Computed values

WC run on Rh2Pt in I4/mmm, (100) surface, 8.1 Å film finished: electron work function = 4.7 eV
v2-sregTM run on Mo2SeTe3 in Cm, sheet, 1 layer finished: electron effective mass = 0.60 m0
HSE06 hybrid DFT run on trigonal Mg2Cd4S3Se3 in P3m1, No. 156, selenium-site bromine (next to 4 Cd), 1 out of 12 finished: calculated maximum gap around the Fermi energy = 1.672 eV, calculated E_gap (HOMO-LUMO) = 0.000 eV
r2SCAN meta-GGA run on ScRu3Sn2 in P-3m1, (10-10) surface, 11.7 Å film finished: γ_surf = 2.1 J m⁻²
GGA-PBEsol run on L12 PtCu3, platinum-site tungsten, 1 out of 8 (remark: doubtful: the average over energy may be far from the value at the Fermi level itself, and can even change the other way) finished: electronic DOS in a window of about ±0.4 eV centered on the Fermi energy = 0.509 states/eV per atom
r2SCAN meta-GGA run on tetragonal ScZr4N5 (110) surface in I4/m, No. 87, film 5.1 angstroms in thickness finished: γ_surf = 2.3 J m⁻²
HSE06 hybrid DFT run on rhombohedral sodium hexafluorobismuthate (NaBiF6) in R-3, No. 148, neutral fluorine vacancy defect, 32-atom cell, μ_i = μ_i(pure element) (remark: doubtful: it includes the strain energy of another functional's geometry) finished: E_f = 2.5 eV
r2SCAN meta-GGA run on Ni2CuSb in Fm-3m, (110) surface, 8.3 Å film finished: electronic DOS in a window of about ±0.2 eV centered on the Fermi energy = 0.674 states/eV per atom
r2SCAN meta-GGA run on trigonal AuCuIn2Sn4 in P3m1, No. 156 finished: cell parameter a = 4.342 angstrom, unit-cell edge length c = 12.13 angstrom
PET-OMat-S (machine-learned potential) run on WSi2C3 in Imm2, (100) surface, 6.1 Å film finished: γ_surf = 1.8 J m⁻²
r2SCAN meta-GGA run on rhombohedral Ti2NbMoC4 in R-3m, No. 166 finished: electronic DOS in a window of about ±0.2 eV centered on the Fermi energy = 0.369 states/eV per atom
RPA@r2SCAN run on orthorhombic In2BiSbO8 in Immm, No. 71 finished: formation energy from the elements = -1.5 eV atom⁻¹